PdNiSi2 (Pmc21) by MACE-MPA-0 (machine-learned potential) -> atomic volume 13 Å^3/atom
LiVF4 (I41/a), (110) surface, 6.9 Å film by GGA-PBE -> net magnetization 0.3 μB/atom